compound  space group  case  theory  remark  result
orthorhombic platinum monosilicide  -  Sc at the Pt position (Sc<sub>Pt</sub>), 1 out of 16  rev-vdW-DF2  -  electronic DOS in a window of about ±0.4 eV centered on the Fermi energy 0.298 states/eV per atom
orthorhombic NbRuCoAg  Pmmm  -  r2SCAN+rVV10  -  electronic DOS in a window of about ±0.4 eV centered on the Fermi energy 0.544 states/eV per atom; near-E<sub>F</sub> spin polarization -18.21 %; maximum local spin moment 1.447 μ_B
tetragonal Zr<sub>2</sub>Fe<sub>2</sub>In  P4/mbm  Na at the Zr position (Na<sub>Zr</sub>), 1 out of 12  r2SCAN+rVV10  -  electronic DOS in a window of about ±0.4 eV centered on the Fermi energy 0.715 states/eV per atom; near-E<sub>F</sub> spin polarization -12.52 %; net magnetic moment of the simulation cell (spin only) 21.73 μ_B; maximum local spin moment 2.518 μ_B
hexagonal NbWMo<sub>2</sub>Te<sub>8</sub>  P-6m2  -  HSEsol  -  electronic DOS in a window of about ±0.4 eV centered on the Fermi energy 0.239 states/eV per atom
Hf2Zr2MoC5  R3m  neutral C vacancy (site 1 of 5), 30-atom cell  DFT-HSE06  -  electronic DOS in a window of about ±0.4 eV centered on the Fermi energy 0.213 states/eV per atom
A15 Ti3Ir  Pm-3n  -  r2SCAN+D3(BJ)+SOC  -  electronic DOS in a window of about ±0.4 eV centered on the Fermi energy 1.190 states/eV per atom
monoclinic MnNiSe<sub>2</sub>S<sub>2</sub>  Cm  -  rev-vdW-DF2  -  electronic DOS in a window of about ±0.4 eV centered on the Fermi energy 0.514 states/eV per atom; near-E<sub>F</sub> spin polarization -17.71 %; maximum local spin moment 2.551 μ_B; mixing enthalpy with respect to C2/m MnNiS<sub>4</sub> and C2/m MnNiSe<sub>4</sub> 0.932 meV/atom
C40 niobium disilicide  -  -  DFT (LDA)  -  electronic DOS in a window of about ±0.4 eV centered on the Fermi energy 0.324 states/eV per atom
TaWMo2P4  P3m1  -  DFT-r2SCAN  -  electronic DOS in a window of about ±0.4 eV centered on the Fermi energy 0.393 states/eV per atom
trigonal Rh<sub>2</sub>Pd  P-3m1  -  DFT-PBEsol  -  electronic DOS in a window of about ±0.4 eV centered on the Fermi energy 1.554 states/eV per atom
monoclinic ordered Ge<sub>1.5</sub>Si<sub>1.5</sub>C<sub>2</sub>  C2  Sn at the Si position (Sn<sub>Si</sub>) (site 3 of 3), 1 out of 15  DFT (LDA)  -  electronic DOS in a window of about ±0.4 eV centered on the Fermi energy 0.132 states/eV per atom
rhombohedral Zr<sub>2</sub>Ti<sub>2</sub>NbN<sub>5</sub>  R3m  neutral Nb-on-Zr antisite defect (Nb<sub>Zr</sub>) (site 1 of 2), 40-atom simulation cell  DFT-r2SCAN  doubtful: the cells may differ in a second way, such as a distortion that only some of them made, so their differences needn't come from the stated change  electronic DOS in a window of about ±0.4 eV centered on the Fermi energy 0.376 states/eV per atom
rhombohedral Sr<sub>2</sub>Al<sub>3</sub>Sn  R-3m  Ga at the Al position (Ga<sub>Al</sub>), 1 out of 12  DFT-PBEsol  -  electronic DOS in a window of about ±0.4 eV centered on the Fermi energy 0.421 states/eV per atom
trigonal Co<sub>3</sub>Ni<sub>5</sub>Cu<sub>2</sub>  P3m1  Fe at the Co position (Fe<sub>Co</sub>) (site 3 of 3), with 16.7% iron  DFT (LDA)  -  electronic DOS in a window of about ±0.4 eV centered on the Fermi energy 1.123 states/eV per atom; near-E<sub>F</sub> spin polarization -60.41 %; net magnetic moment of the simulation cell (spin only) 16.64 μ_B; maximum local spin moment 2.334 μ_B
tetragonal TaRh<sub>2</sub>Ni  P4/mmm  neutral Ni vacancy defect (Vac<sub>Ni</sub>), 32-atom simulation cell  HISS  -  electronic DOS in a window of about ±0.4 eV centered on the Fermi energy 0.508 states/eV per atom
cubic Lu<sub>4</sub>Ru<sub>7</sub>Ge<sub>6</sub>  Im-3m  neutral Ru vacancy defect (Vac<sub>Ru</sub>) (4-fold site), 34-atom simulation cell  DFT-HSE06  -  electronic DOS in a window of about ±0.4 eV centered on the Fermi energy 0.494 states/eV per atom
hexagonal ordered Hf<sub>0.75</sub>Zr<sub>0.25</sub>N  P-6m2  neutral Hf vacancy defect (Vac<sub>Hf</sub>) (site 2 of 2), 32-atom simulation cell  SCAN  -  electronic DOS in a window of about ±0.4 eV centered on the Fermi energy 0.245 states/eV per atom
Zr2TiV3N8  Cm  -  DFT-r2SCAN  -  electronic DOS in a window of about ±0.4 eV centered on the Fermi energy 0.404 states/eV per atom
monoclinic Au<sub>2</sub>Ag<sub>7</sub>Ga<sub>2</sub>  C2/m  -  HSEsol  -  electronic DOS in a window of about ±0.4 eV centered on the Fermi energy 0.234 states/eV per atom
cubic ordered W<sub>0.75</sub>Mo<sub>0.25</sub>  Fm-3m  Ta at the W position (Ta<sub>W</sub>) (next to 8 W), 1 out of 24  BEEF-vdW  doubtful  electronic DOS in a window of about ±0.4 eV centered on the Fermi energy 0.543 states/eV per atom
tetragonal YPdAl<sub>5</sub>  P4/mmm  -  DFT-r2SCAN  -  electronic DOS in a window of about ±0.4 eV centered on the Fermi energy 0.283 states/eV per atom
monoclinic Ca<sub>3</sub>LaInSnGe<sub>4</sub>  Pm  -  BEEF-vdW  -  electronic DOS in a window of about ±0.4 eV centered on the Fermi energy 0.434 states/eV per atom; mixing enthalpy with respect to P4/m La<sub>4</sub>InSnGe<sub>4</sub> and P4/m Ca<sub>4</sub>InSnGe<sub>4</sub> -6.994 meV/atom
MgSc3Au2  P4/mmm  -  DFT-PBEsol  -  electronic DOS in a window of about ±0.4 eV centered on the Fermi energy 0.945 states/eV per atom
rhombohedral Pd<sub>3</sub>Ge<sub>4</sub>  R-3m  Co at the Pd position (Co<sub>Pd</sub>) (next to 7 Ge and 1 Pd), 1 out of 12  DFT-PBEsol  -  electronic DOS in a window of about ±0.4 eV centered on the Fermi energy 0.384 states/eV per atom